Compound, Symmetry, Case, Functional, Result
CrNbSe₄, "Pmn2₁, #31", -, WC, electronic DOS in a window of about ±0.4 eV centered on the Fermi energy 0.441 states/eV per atom; spin polarization ratio near the Fermi energy 8.86 %; maximum spin magnetic moment on a single atom 2.352 μB
In₂GaTe₃, "P3̄m1, #164", "Sn at the In position (SnIn), 12.5% Sn", r²SCAN, electronic DOS in a window of about ±0.4 eV centered on the Fermi energy 0.414 states/eV per atom